Computed values

Calculations on nickel substituting for germanium in tetragonal Hf₂Ge (hafnium germanide) [I4/mcm] (1 out of 8) with DFT-PBEsol yield a substitution energy of 1.54 eV.
With DFT-HSE06, we obtain for arsenic substituting for silicon (site 3 of 3) in monoclinic PtPdSi (platinum palladium silicide) [Pm] (1 out of 12) a substitution energy of 1.38 eV.
Calculations on As substituting for Se (site 1 of 2) in Ta2WSe2Te4 [P3m1] (1 in 8) with DFT-HSE06 (remark: doubtful: it includes the strain energy of another functional's geometry) yield a substitution energy of 1.09 eV.
Calculations on silicon substituting for cadmium in chalcopyrite CdGeP₂ (1 out of 10) with DFT-HSE06 (remark: doubtful: it includes the strain energy of another functional's geometry) yield a substitution energy of 2.44 eV.
Calculations on germanium substituting for silicon (site 4 of 6) in tetragonal Si₁₁C [P4̄m2] (1 out of 44) with rev-vdW-DF2 (remark: doubtful: it includes the strain energy of another functional's geometry) yield a substitution energy of 0.15 eV.
With DFT-HSE06, we obtain for zinc substituting for gallium in hexagonal intermetallic CaPd₂Ga₃ [P6/mmm] (1 out of 18) (remark: doubtful: it includes the strain energy of another functional's geometry) a substitution energy of 0.18 eV.
Calculations on antimony substituting for platinum in tetragonal Pt₂AgSe₄ (platinum silver selenide) [I4₁/amd] (1 out of 8) with r2SCAN+SOC (remark: doubtful: it includes the strain energy of another functional's geometry) yield a substitution energy of 0.93 eV.
With PET-OMat-S (machine-learned potential), we obtain for molybdenum substituting for tungsten in trigonal WH (tungsten hydride) [P3̄m1] (1 out of 18) a substitution energy of -0.35 eV.
With DFT-r2SCAN, we obtain for aluminum substituting for zinc in tetragonal Y₂CuZnAs₂O₂ [P4̄m2] (1 out of 4) a substitution energy of -0.82 eV.
With r2SCAN+rVV10, we obtain for tellurium substituting for bismuth in orthorhombic intermetallic Cs₂LiBi [Cmcm] (1 out of 8) a substitution energy of -0.90 eV.
Calculations on copper substituting for zinc in orthorhombic ordered Cd₀.₇₅Zn₀.₂₅S₀.₂₅Se₀.₇₅ [Amm2] (1 out of 4) with DFT-PBEsol yield a substitution energy of 1.62 eV.
Calculations on nitrogen substituting for oxygen (next to 2 Hf and 1 Nb) in tetragonal HfNbO₄ (hafnium niobium oxide) [P4̄2₁m] (1 out of 16) with DFT-PBEsol yield a substitution energy of 2.44 eV.
Calculations on hafnium substituting for scandium in CsCl-type ScCo (1 out of 16) with DFT-PBEsol yield a substitution energy of -0.23 eV.
Calculations on phosphorus substituting for silicon (site 4 of 9) in orthorhombic Sn₂GeSi₉ [Pmm2] (1 out of 36) with DFT-r2SCAN (remark: doubtful) yield a substitution energy of 0.20 eV.
Calculations on molybdenum substituting for hafnium in tetragonal intermetallic Hf₂NbPd₉ [P4/mmm] (1 out of 4) with PET-OMat-S (machine-learned potential) yield a substitution energy of 3.57 eV.
Calculations on arsenic substituting for tin in tetragonal intermetallic Ti₂NbSn [P4₂/mmc] (1 out of 8) with DFT (LDA) (remark: doubtful: it includes the strain energy of another functional's geometry) yield a substitution energy of -0.82 eV.
With DFT-r2SCAN, we obtain for bromine substituting for sulfur (site 2 of 2) in orthorhombic MgCd₂S₃ (magnesium cadmium sulfide) [Immm] (1 out of 15) a substitution energy of 0.42 eV.
Calculations on silver substituting for copper in wurtzite-stannite Cu₂ZnGeS₄ (1 out of 8) with DFT-r2SCAN yield a substitution energy of 0.53 eV.
Calculations on rhenium substituting for strontium in tetragonal SrCuO₂ (1 out of 8) with DFT-HSE06 (remark: doubtful: it includes the strain energy of another functional's geometry) yield a substitution energy of 4.21 eV.
Calculations on tellurium substituting for germanium in pyrite-type GeN₂ (1 out of 8) with PET-OMat-S+D3(BJ) (machine-learned potential) yield a substitution energy of 4.47 eV.
With SevenNet-0 (machine-learned potential), we obtain for Cd substituting for Nb in NbS [P3m1] (1 in 18) a substitution energy of 2.44 eV.
With r2SCAN+rVV10, we obtain for rubidium substituting for barium (site 2 of 3) in tetragonal Ba₅Hf₄S₁₃ (barium hafnium sulfide) [I4/mmm] (1 out of 10) a substitution energy of 3.29 eV.
Calculations on silver substituting for copper in rhombohedral intermetallic Sc₄PtCu₂Al [R3̄m] (1 out of 8) with DFT-PBEsol yield a substitution energy of -0.05 eV.
Calculations on cerium substituting for lanthanum in trigonal LaAlWO₆ (lanthanum aluminum tungsten oxide) [P312] (1 out of 6) with DFT-r2SCAN yield a substitution energy of 0.23 eV.
Calculations on aluminum substituting for zinc (site 1 of 2) in orthorhombic Mg₃CdZn₂O₆ (magnesium cadmium zinc oxide) [Pmm2] (1 out of 8) with DFT-r2SCAN yield a substitution energy of -3.29 eV.
With MACE-MPA-0 (machine-learned potential), we obtain for gold substituting for nickel (6-fold site) in monoclinic intermetallic CaNi₅In [C2/m] (1 out of 30) a substitution energy of -0.25 eV.
Calculations on antimony substituting for copper in stannite Cu₂ZnSiTe₄ (1 out of 8) with DFT-PBEsol yield a substitution energy of 2.77 eV.
Calculations on antimony substituting for tantalum in tetragonal intermetallic TaPd [P4/nmm] (1 out of 16) with PET-MAD-S 1.6 (machine-learned potential) yield a substitution energy of 0.62 eV.
With DFT (LDA), we obtain for platinum substituting for zinc in zinc-blende ZnTe (1 out of 16) (remark: doubtful: it includes the strain energy of another functional's geometry) a substitution energy of 1.79 eV.
With DFT (LDA), we obtain for arsenic substituting for germanium (site 1 of 2) in rhombohedral SrGe₂ (strontium germanide) [R3̄m] (1 out of 16) (remark: doubtful: it includes the strain energy of another functional's geometry) a substitution energy of -0.18 eV.
With r2SCAN+D3(BJ)-ATM, we obtain for bromine substituting for oxygen in rutile SnO₂ [P4₂/mnm] (1 out of 16) a substitution energy of 5.28 eV.
With DFT-r2SCAN, we obtain for Al substituting for Ni in LaNi2Ag3 [P6/mmm] (1 in 12) a substitution energy of -0.78 eV.